Simulation summary

compound  space group  system  theory  remark  result
titanium aluminide (TiAl)  P4/mmm  Al lattice sites left vacant at random, 12% of Al sites, equivalent to 5.9 per 100 total lattice sites  r2SCAN on PBEsol geometries  -  Fermi-level DOS per atom 0.86 states/(eV atom)
β-silicon nitride  -  nitrogen self-interstitial, lowest-energy configuration for each charge state  DFT (r2SCAN)  not checked against measurements  (+/0) defect level above the top of the valence band 0.58 eV; pressure coefficient of the energy separation from the VBM up to the (+1/0) level -2 meV/GPa; linear pressure coefficient of E<sub>CBM</sub> − ε(+1/0) 16 meV/GPa
encounter complex for gas-phase conversion of Pt(CH<sub>2</sub>CHCH<sub>2</sub>)<sub>2</sub> and Al(CH<sub>3</sub>)<sub>3</sub> into Pt(CH<sub>2</sub>CHCH<sub>2</sub>)(CH<sub>3</sub>) and Al(CH<sub>2</sub>CHCH<sub>2</sub>)(CH<sub>3</sub>)<sub>2</sub> by ligand exchange  -  singlet state  PW6B95-D3(BJ)//ωB97X-D3(BJ)  not checked against measurements  ΔH_298 with respect to the isolated reactants -53.6 kJ mol⁻¹
diamond cubic Si  Fd-3m  Se on Si's site next to a vacancy of Si, net spin 2 μB at charge 0 and 1 μB at charge -1  r2SCAN + one-dimensional multiphonon theory with HSE06 coupling  the spin is unsure; one charge would lose its carrier to a band; such values missed their lab check badly, and real capture can be far faster  σ<sub>n</sub> (direct multiphonon, 300 K, q = 0) 5.3e-17 cm²
α-PdCl2(110)  -  reaction Pd* + 2 Cl* + Hacac(g) → Pd vacancy + PdCl(acac)(g) + HCl(g) at a top Pd atom (originally bonded to 4 Cl), 1.55 nm² cell  rev-vdW-DF2//r2SCAN+rVV10  r2SCAN+rVV10 missed its lab check on which materials etch  overall reaction energy per atom removed 4.09 eV
Si<sub>0.5</sub>Ge<sub>0.5</sub>(100)-(2×1):Cl (one Cl per dimer atom)  -  etch step (*Ge)(*Si)GeCl2 + HCl(g) → (*Si)GeCl3 + *GeH (HCl breaking the Ge-Ge back bond; once the site has reacted with 1 Cl2), at the Ge that starts bonded to Cl at 2.18, Cl at 2.27, Si at 2.44 and Ge at 2.52 Å, whose 2.52 Å bond breaks, 1.22 nm² cell  r2SCAN+rVV10  includes the strain of a crowded layer; one random arrangement of the alloy  zero-point vibrational energy (ZPVE) correction to the barrier height from the adsorbed state -0.02 eV; ZPE correction to the transition-state energy relative to the separated reactants 0.00 eV; vibrational zero-point correction to ΔE<sub>ads</sub> of the unreacted molecule 0.03 eV; zero-point energy correction to the reaction energy relative to the separated reactants 0.06 eV
the gas-phase dissociative ionization e⁻ + ZnFI → ZnI + F⁺ + 2 e⁻  -  -  B2GP-PLYP-D3(BJ)//ωB97X-D3(BJ)  not checked against measurements  E<sub>th</sub> (thermochemical, 0 K) 22.42 eV
free-standing HfO<sub>2</sub> slab (parent phase: polar orthorhombic Pca21, orientation: (001), cation layers: 6)  -  c as the polar axis, each termination takes up 2 HF per cell of area 26 Å², terminations named for their as-cleaved polarity  PBEsol on r2SCAN+rVV10 geometries  not checked against measurements; the film left that phase as it relaxed, and what it became depends on the search; rough, as the bare film leaves this phase  average adsorption energy E<sub>ads</sub> per HF molecule, referenced to the clean slab (negative if favourable) -2.034 eV
amorphous InGaZnO4 (cooled at 270 K/ps)  -  Zn atom (bonded to 4 O; to 5 O without the defect; 2.36 Å from the defect) at an O vacancy holding one H (charge -1; as H on metal; the missing O was bonded to 1 In and 3 Zn; nearest metals In at 1.6 Å, In at 1.8 Å, Zn at 2.0 Å, Zn at 3.6 Å and In at 3.9 Å)  DFT (r2SCAN)  such values missed their lab check; a learned potential made the glass; metals trap two of the electrons, and in HSE06 such forms are almost never as stable as charge +1; includes a lasting rearrangement of the glass  C_Q(⁶⁷Zn) 25.2 MHz; electric field gradient asymmetry parameter 0.66
F_O in amorphous In-Zn oxide (In:Zn = 2:1)  -  E<sub>F</sub> at the conduction band edge, referenced to half the total energies of F<sub>2</sub> and O<sub>2</sub>  DFT (r2SCAN)  a learned potential made the glass; not checked against measurements; only 8 of 16 sites gave a value; the sites that gave a value needn't be typical; some sites trap no further electrons; some of its traps are shallow in r2SCAN, and may ionise in a larger cell  σ of the defect formation energy E^f over all sampled sites for q = -1 0.59 eV
the aqueous conversion of [Ce(OH)3(H2O)4]⁺ (pentagonal bipyramidal, singlet) to [Ce(OH)3(H2O)3]⁺ (octahedral, singlet)  -  balanced by liquid water  ωB97M-V/SMD//B3LYP-D4 with no outer waters  not checked against measurements  Gibbs energy change under standard-state conditions at 25 °C -1.3 kJ mol⁻¹
BaPtSb  P-6m2  r2SCAN structure  LAK  without dispersion, so weakly bound layers or chains may lie too far apart  G/A (ballistic) across (0001) 0.160 ×10¹⁵ S/m²; G/A (ballistic) across (10-10) 0.485 ×10¹⁵ S/m²; G/A (ballistic) across (11-20) 0.499 ×10¹⁵ S/m²; G/A (ballistic) across (10-11) 0.406 ×10¹⁵ S/m²
gaseous Mo(C4H6)⁺  -  quartet, cation of: (butadiene)molybdenum  ωB97X-D3(BJ)  -  net Hirshfeld charge on the Mo atom 0.85 e; Hirshfeld charge on the butadiene ligand 0.15 e; Hirshfeld spin population ρ<sub>spin</sub>(Mo) 2.87; Hirshfeld spin population on the butadiene ligand 0.13
clean (111) surface of copper  -  reaction EtSH → SH* + C2H5* (EtSH = ethanethiol), supercell area 0.88 nm², p<sub>gas</sub> = 10 Pa  transition-state theory on rev-vdW-DF2//r2SCAN+rVV10  this method missed its lab check on sticking probabilities; with estimated vibrations  base-10 logarithm of the unimolecular rate constant from the adsorbed state in s⁻¹ at 250 °C 2.9
bare (100) face of TiN  -  tetrakis(dimethylamido)molybdenum adsorbed on a full inhibitor layer of butanethiol (bound by BuSH → C4H9S* + ½ H2; 5.6 per nm²), supercell area of 1.78 nm²  transition-state theory on optB88-vdW//r2SCAN+rVV10  not checked against measurements; the reference layer relaxed to a lower form; with estimated vibrations  log10 of the rate coefficient for molecular desorption in s⁻¹ at 150 °C 10.3; log10 of the rate coefficient for molecular desorption in s⁻¹ at 250 °C 11.9; log10 of the rate coefficient for molecular desorption in s⁻¹ at 350 °C 13.0
bare C54-TiSi2(001)  -  reaction RuCpEt(CO)2 → Ru(C5H5)(CO)2* + Et* (RuCpEt(CO)2 = dicarbonyl(cyclopentadienyl)(ethyl)ruthenium), 1.57 nm² cell  optB88-vdW//r2SCAN+rVV10  r2SCAN+rVV10 missed its lab check on barriers; a higher saddle may lie on the way; the slab has a lower form  TS energy relative to separated reactants -1.38 eV